Simulation summary

- Se8SiTa4 [F-43m]: DFT-r2SCAN imaginary dielectric function ε2 (interband only) at 0.5 eV 5.4, imaginary dielectric function ε2 (interband only) at 0.75 eV 1.2, imaginary dielectric function ε2 (interband only) at 1 eV 8.4, imaginary dielectric function ε2 (interband only) at 1.25 eV 6.1, imaginary dielectric function ε2 (interband only) at 1.5 eV 1.6, imaginary dielectric function ε2 (interband only) at 2 eV 9.4